Simulation summary

compound & symmetry & functional & result \\
\hline
Ag$_{5}$Ga$_{6}$O$_{12}$ & P$\bar{3}$m1 & r²SCAN & density 6.76 g/cm³; energy above competing phases 52 meV/atom; cohesive energy 4.26 eV/atom; states at Fermi level 0.30 per eV per atom \\
In$_{3}$AsSe$_{3}$ & R3m & r2SCAN+rVV10 & density 5.46 g/cm³; energy above competing phases 1 meV/atom; cohesive energy 3.31 eV/atom \\
Sr$_{23}$Zr$_{4}$GeO$_{32}$ & Cm & PBE0 & density 4.73 g/cm³; energy above competing phases 40 meV/atom \\
CuSi$_{2}$O$_{5}$ & Pbam & r2SCAN+U+rVV10 & density 3.57 g/cm³ \\